Computed values

PBEsol on r2SCAN geometries run on tantalum hemicarbide (Ta2C) in P-3m1, dissolved Ca, Δμ_i ≤ 0 and vacancy E_f ≥ 0 as the only bounds on the rich limits, no limits from other compounds (remark: the same calculation in r2SCAN missed its lab check) finished: equilibrium activation energy for diffusion by the Ta vacancy mechanism, relative to its most stable site (Ta-rich limit) = 8.46 eV, activation energy for Ta-vacancy-mediated diffusion at equilibrium under C-rich conditions, referenced to the most stable site = 7.46 eV